DFT results

crystal & case & theory & remark & thermochemical threshold at 0 K [eV] \\
\hline
gas-phase dissociative ionization e⁻ + Zr(CH2Ph)Cl3 → ZrCl3⁺ + CH2Ph + 2 e⁻ & - & B2GP-PLYP-D3(BJ)//ωB97X-D3(BJ) & not checked against measurements; spin-contaminated & 10.83 \\
the gas-phase dissociative ionization e⁻ + Co(CO)4 → Co(CO)3 + CO⁺ + 2 e⁻ & - & r2SCAN-D4//ωB97X-D3(BJ) & not checked against measurements & 15.39 \\
the gas-phase dissociative ionization e⁻ + TiCl3(SMe) → TiCl2(SMe)⁺ (rearranged) + Cl + 2 e⁻ & - & PBE0-D3(BJ)//ωB97X-D3(BJ) & not checked against measurements & 12.12 \\
dissociative ionization of gaseous ZrF$_4$(AsH$_3$) to ZrF$_4$⁺ + AsH$_3$ + 2e⁻ by electron impact & - & ωB97M-V//ωB97X-D3(BJ) & not checked against measurements & 14.09 \\
formation of the Al(OH)⁺/H⁻ ion pair in electron collisions with free AlH(OH) molecules & - & ωB97M-V//ωB97X-D3(BJ) & not checked against measurements & 9.61 \\
gas-phase dissociative ionization e⁻ + NEt → H2CN + CH3⁺ + 2 e⁻ & parent molecule: ethylnitrene & PBE0-D3(BJ)//ωB97X-D3(BJ) & not checked against measurements & 11.07 \\
gas-phase ion-pair formation e⁻ + Si(iBu)Cl3 → Si(iBu)Cl2⁺ + Cl⁻ + e⁻ & - & ωB97M-V//ωB97X-D3(BJ) & not checked against measurements & 8.07 \\
LuF(g) + e⁻ → Lu(g) + F⁻(g) & - & r2SCAN-D4//ωB97X-D3(BJ) & not checked against measurements; includes a large, rough spin-orbit shift; an atom's spin-orbit lowering may be too small & 3.93 \\